At the r2SCAN+rVV10 level, GdIrBr6 in C2 shows a paramagnetic Curie temperature θp of -0.33 K.
According to r2SCAN+rVV10, orthorhombic Y2LaTe3 in Immm has a L* of 55, a CIELAB a* of 16, a b* value of 22 and a C* (CIELAB color) of 27.
At the r²SCAN level, cubic Ru2Tm2O7 in Fd-3m shows a maximum atomic-sphere spin moment excluding 4f moments of 1.18 Bohr magnetons.
At the r²SCAN level, hexagonal Ga2PtMg6 in P-62m shows a spectral width of the indefinite-permittivity range of 0.00 eV and a mean imaginary dielectric constant ε₂ due to interband transitions at wavelengths of 800 to 2500 nm of 59.
At the r²SCAN level, tetragonal Al2Ir3Ti in P4/mmm shows a bulk elastic modulus of 250 GPa.
At the r²SCAN level, tetragonal SnTiLa in P4/nmm shows a mean atomic volume of 27.3 A^3/atom.
At the r²SCAN level, orthorhombic RhV3 in Immm shows an optical absorption per unit volume of a small spherical particle in water between 400 and 700 nm of 9.9 μm²/μm³ and an optical absorption per unit volume of a small spherical particle in water between 700 and 1350 nm of 3.0 μm²/μm³.
According to r²SCAN, tetragonal SnZnK2Te4 in I-42m has a non-SOC r2SCAN band gap of 0.88 eV.
At the r²SCAN level, Sr2PdPt3Al4 in P-4m2 shows a shear modulus G of 26.0 GPa, a Young's modulus of 71.8 GPa, a Poisson ratio (ν) of 0.38, a calculated density of 8.19 g/cm3, a B of 102 GPa and an elastic anisotropy index Aᵁ of 1.2.
At the r²SCAN level, YNi2RhB in P4/mmm shows a bulk elastic modulus of 169 GPa.
According to GW (G0W0@r2SCAN), orthorhombic AlY3O6 in Cmc21 has a calculated bandgap of 6.74 eV.
According to r2SCAN+rVV10, triclinic C13H12CuN2O8 in P-1 has a net magnetization of 0.00 μ_B/atom.